Computed values

* Ca3Ag3PBi2 (P-6, no. 174): PBE+rVV10L calculated band gap 0.00 eV
* NbReS4 (P-6m2, no. 187), at 6 GPa: MS2 density of states within about 0.2 eV of the Fermi level 0.687 states/eV per atom
* Ni3O4 (Fd-3m), +3.6% shear strain between [001] and [110]: DFT-PBE density of states within about 0.4 eV of the Fermi level 0.620 states/eV per atom
* SrNi4As6 (C2/c, no. 15): DFT-PBE volume 17.5 Å³/atom
* ZrNb2N3 (P-62m, no. 189): optB88-vdW density of states within about 0.4 eV of the Fermi level 0.341 states/eV per atom
* Mg2ZnS3 (P-3m1, no. 164): SevenNet-0 (machine-learned potential) volume 17.4 Å³/atom
* BaSrHf2O6 (P4/mmm): DFT-PBE (remark: doubtful) hole mass (harmonic mean over directions) 1.271 m_e
* PbPtCl6 (R-3m): SevenNet-l3i5 (machine-learned potential) (remark: doubtful: it relaxed to a cell whose proportions differ from the given one's by over 8%) shear modulus (Hill average) 5.94 GPa, Young's modulus (Hill average) 15.78 GPa, elastic constant C11 16.91 GPa, elastic constant C12 9.03 GPa, elastic constant C13 11.10 GPa, elastic constant C33 62.64 GPa
* PdNi2 (P-3m1, no. 164): PET-OMat-S (machine-learned potential) elastic constant C44 70.96 GPa, Poisson's ratio (Hill average) 0.319, longitudinal speed of sound in a polycrystal 5.401 km/s, transverse speed of sound in a polycrystal 2.783 km/s, elastic Debye temperature 399.8 K
* Na2SnSe3 (P-1, no. 2): HSE06@PBE calculated smallest direct gap 1.971 eV
* ScGaO3 (R32, no. 155), +2.4% biaxial strain in the (0001) plane: SevenNet-l3i5 (machine-learned potential) energy relative to the unstrained cell 13.59 meV/atom, mean in-plane stress, positive in tension 8.075 GPa
* CsCl-type cobalt aluminide, at 5 GPa: BLYP calculated band gap 0.00 eV; vs lab value: CoAl (Pm-3m) at ambient pressure: band gap 0 eV (metallic, no gap)
* Cu4ICl3 (P-43m, no. 215), -3% biaxial strain in the (111) plane, other dimensions held: MACE-MPA-0 (machine-learned potential) (remark: without LO-TO splitting) highest zone-center phonon frequency 222 cm-1
* Co2NiSi6 (Immm): DFT-PBE density of states within about 0.2 eV of the Fermi level 0.208 states/eV per atom
* Hf2P3I3 (Pm): hybrid DFT (HSE06) calculated band gap 0.00 eV
* Hf2TiS6 (C2/m, no. 12), -2% biaxial strain in the (001) plane: r²SCAN+D3(BJ) (remark: doubtful) mean electron effective mass 0.60 m_e
* BaCaLaAsO6 (F-43m, no. 216): PW91 calculated band gap 3.43 eV
* ScGaN2 (R-3m, no. 166), on the lattice of ScAlN2: DFT (LDA) (remark: without LO-TO splitting) highest zone-center phonon frequency 706 cm-1
* HZO (HfZrO4) (Pc, no. 7), -0.8% biaxial strain in the (001) plane: DFT (r2SCAN) mean electron effective mass 1.83 m_e
* β-cuprous mercuric iodide (I-42m, no. 121), +2.4% uniaxial strain along [110]: DFT-PBE mean transverse strain -0.583 %
* Co7Cu (C2/m), +1% uniaxial strain along [001], other dimensions held: DFT-PBEsol net magnetic moment 1.42 μB/atom
* Li4SrSe2Cl2 (P4/mmm, no. 123): DFT-PBEsol calculated band gap 2.86 eV
* ZrBeSi (P63/mmc, no. 194), +0.75% biaxial strain in the (10-10) plane: WC energy relative to the unstrained cell 1.261 meV/atom, mean in-plane stress, positive in tension 2.239 GPa
* Sr2TiSnO6 (Pmm2), on the lattice of Ba2TiSnO6: DFT (r2SCAN) (remark: doubtful) mean electron effective mass 0.42 m_e